V-Cr-Ir-Co compound VCrIr3Co3 (P-6m2) by optB88-vdW (remark: doubtful) -> near-Fermi-level density of states (DOS, window half-width ≈ 0.2 eV) 0.853 states/eV per atom, spin polarization ratio near the Fermi energy -7.15 %, maximum site-projected spin moment 1.301 μ_B
Mo-W compound Mo4W5 (P-3m1), applied [1-100]–[0001] shear of +3% by DFT-r2SCAN -> near-Fermi-level density of states (DOS, window half-width ≈ 0.2 eV) 0.476 states/eV per atom, strain-induced change in total energy 6.593 meV/atom, τ 4.680 GPa
La2CoRh2Ni (C2/m), +0.8% uniaxial strain along [010] by r²SCAN+SOC -> near-Fermi-level density of states (DOS, window half-width ≈ 0.2 eV) 0.721 states/eV per atom
TaTiCN (P-6m2), on the lattice of TaWCN by DFT-PBEsol -> near-Fermi-level density of states (DOS, window half-width ≈ 0.2 eV) 0.773 states/eV per atom
strontium tin nitride (SrSnN) (P4/nmm) by DFT-HSE06 -> near-Fermi-level density of states (DOS, window half-width ≈ 0.2 eV) 0.157 states/eV per atom, Voigt–Reuss–Hill shear modulus 39.39 GPa, Young's modulus E in the Hill approximation 98.90 GPa, elastic tensor component C11 90.61 GPa, elastic tensor component C12 51.59 GPa, elastic tensor component C13 32.21 GPa
GaAlNSb (Pmn21) by vdW-DF-C09 -> near-Fermi-level density of states (DOS, window half-width ≈ 0.2 eV) 0.286 states/eV per atom
Sr-Cd-Ga compound SrCd2Ga2 (I4/mmm) by DFT-PBEsol -> near-Fermi-level density of states (DOS, window half-width ≈ 0.2 eV) 0.364 states/eV per atom, Drude plasma energy ħω_p averaged over directions 5.634 eV, unscreened plasma energy in the basal plane 5.071 eV, ħω_p,c 6.617 eV, (ρλ)_avg over directions 14.70 10⁻¹⁶ Ω m², in-plane ρλ product 17.36 10⁻¹⁶ Ω m²
Ca-Ni-Zn compound CaNi3Zn2 (P6/mmm), in the CaNi3Al2 lattice by TASK -> near-Fermi-level density of states (DOS, window half-width ≈ 0.2 eV) 0.462 states/eV per atom, maximum site-projected spin moment 0.049 μ_B
Ru-Pt-Zn-Al compound RuPtZnAl (F-43m) by DFT-HSE06 -> near-Fermi-level density of states (DOS, window half-width ≈ 0.2 eV) 0.214 states/eV per atom, mean magnitude of the group velocity on the Fermi surface 10.72 10⁵ m/s, Voigt–Reuss–Hill shear modulus 116.1 GPa, Young's modulus E in the Hill approximation 294.9 GPa, elastic tensor component C11 353.6 GPa, elastic tensor component C12 143.4 GPa
iron cobalt antimonide (FeCo2Sb) (I4/mmm) by DFT-PBEsol -> near-Fermi-level density of states (DOS, window half-width ≈ 0.2 eV) 1.010 states/eV per atom, mean magnitude of the group velocity on the Fermi surface 2.629 10⁵ m/s, spin polarization ratio near the Fermi energy -48.17 %, maximum site-projected spin moment 2.712 μ_B
Ti-V-Ga compound TiV2Ga3 (Cmmm), +1.2% [010] uniaxial strain by DFT-PBEsol -> near-Fermi-level density of states (DOS, window half-width ≈ 0.2 eV) 0.527 states/eV per atom, strain-induced change in total energy 0.545 meV/atom, σ (uniaxial, tension positive) 1.193 GPa
nickel titanium germanide (Ni4TiGe3) (Im-3m) by DFT-PBEsol -> near-Fermi-level density of states (DOS, window half-width ≈ 0.2 eV) 0.716 states/eV per atom
Zn-In-Cd compound ZnInCd3 (Cm) by DFT-r2SCAN -> near-Fermi-level density of states (DOS, window half-width ≈ 0.2 eV) 0.362 states/eV per atom
ordered In0.5Ga0.5Bi (Pmm2) by DFT-HSE06 -> near-Fermi-level density of states (DOS, window half-width ≈ 0.2 eV) 0.354 states/eV per atom
molybdenum ruthenium iridium oxide (MoRuIrO6) (P3m1) by revTPSS -> near-Fermi-level density of states (DOS, window half-width ≈ 0.2 eV) 0.263 states/eV per atom, spin polarization ratio near the Fermi energy -2.56 %, maximum site-projected spin moment 1.646 μ_B
Mg-Hf-Au compound MgHfAu2 (Fm-3m) by DFT-HSE06 -> near-Fermi-level density of states (DOS, window half-width ≈ 0.2 eV) 0.389 states/eV per atom, mean magnitude of the group velocity on the Fermi surface 8.302 10⁵ m/s
HfZr3CN2 (Imm2) by HSE03+SOC -> near-Fermi-level density of states (DOS, window half-width ≈ 0.2 eV) 0.528 states/eV per atom
lanthanum nickel oxide (La2NiO2) (I4/mmm) by DFT-PBEsol (remark: doubtful: the cell's symmetry or starting geometry may have kept it from a lower structure) -> near-Fermi-level density of states (DOS, window half-width ≈ 0.2 eV) 0.641 states/eV per atom, spin polarization ratio near the Fermi energy -25.74 %, maximum site-projected spin moment 0.406 μ_B
W-Ru-Ir compound WRuIr2 (I-4m2), in the WRuNi2 lattice by HSE12s -> near-Fermi-level density of states (DOS, window half-width ≈ 0.2 eV) 0.441 states/eV per atom, mean magnitude of the group velocity on the Fermi surface 6.614 10⁵ m/s
magnesium ruthenium telluride (MgRuTe) (F-43m) by DFT (LDA) -> near-Fermi-level density of states (DOS, window half-width ≈ 0.2 eV) 0.962 states/eV per atom, mean magnitude of the group velocity on the Fermi surface 4.351 10⁵ m/s
Ta4VC2N3 (P3m1) by DFT-HSE06 -> near-Fermi-level density of states (DOS, window half-width ≈ 0.2 eV) 0.356 states/eV per atom
Nb-Rh-Cu compound NbRh2Cu (P4/mmm) by DFT-r2SCAN -> near-Fermi-level density of states (DOS, window half-width ≈ 0.2 eV) 0.233 states/eV per atom, mean magnitude of the group velocity on the Fermi surface 5.133 10⁵ m/s
Nb-Ru-Ir-Mo compound NbRuIrMo (Pmmm) by vdW-DF3-opt2 -> near-Fermi-level density of states (DOS, window half-width ≈ 0.2 eV) 1.020 states/eV per atom, mean magnitude of the group velocity on the Fermi surface 5.331 10⁵ m/s
Ti-Nb compound TiNb4 (C2/m) by HSEsol -> near-Fermi-level density of states (DOS, window half-width ≈ 0.2 eV) 0.966 states/eV per atom